Computed values

| compound | functional | remark | standard deviation over sites at the top of the valence band of the effective correlation energy U [eV] |
|---|---|---|---|
| self-trapped holes (a peroxide at charge +2) in amorphous In-Ga-Zn oxide (In:Ga:Zn = 2:1:2) | HSE06 (relaxed in HSE06) | a learned potential made the glass; not checked against measurements, and a related check on crystals missed | 0.35 |
| peroxide center from intrinsic hole trapping (q = +2) in InGaZnO4 quenched to the amorphous state at 270 K/ps | HSE06 (relaxed in HSE06) | a learned potential made the glass; not checked against measurements, and a related check on crystals missed; the sites that gave a value needn't be typical | 0.31 |